First-principles data

crystal & space group & system & theory & remark & result \\
\hline
TiNi$_{2}$Cu & No. 59 & with b the longer of the a and b axes & PBEsol + Boltzmann transport & the same calculation in r2SCAN missed its lab check & ρ$_{ph}$ along the a axis at 673 K 25.3 μΩ cm; phonon-limited electrical resistivity along b at 673 K 29.4 μΩ cm; ρ$_{c}$(673 K), phonon-limited 65.1 μΩ cm; phonon-limited electrical resistivity at 673 K, averaged over directions 33.7 μΩ cm \\
MoP & No. 187 & - & RPBE + Boltzmann transport & the same calculation in r2SCAN missed its lab check & ρ$_{ph}$ along the a axis at 673 K 32.3 μΩ cm; ρ$_{c}$(673 K), phonon-limited 24.5 μΩ cm; phonon-limited electrical resistivity at 673 K, averaged over directions 29.2 μΩ cm \\
C49 ZrSi$_{2}$ & - & - & r2SCAN with spin–orbit coupling + Boltzmann transport & the same calculation in r2SCAN missed its lab check & ρ$_{ph}$ along the a axis at 673 K 37.6 μΩ cm; phonon-limited electrical resistivity along b at 673 K 89.7 μΩ cm; ρ$_{c}$(673 K), phonon-limited 31.0 μΩ cm; phonon-limited electrical resistivity at 673 K, averaged over directions 42.9 μΩ cm \\
beta1-NiZn & P4/mmm & - & RPBE + Boltzmann transport & the same calculation in r2SCAN missed its lab check & ρ$_{ph}$ along the a axis at 673 K 13.6 μΩ cm; ρ$_{c}$(673 K), phonon-limited 6.55 μΩ cm; phonon-limited electrical resistivity at 673 K, averaged over directions 9.99 μΩ cm \\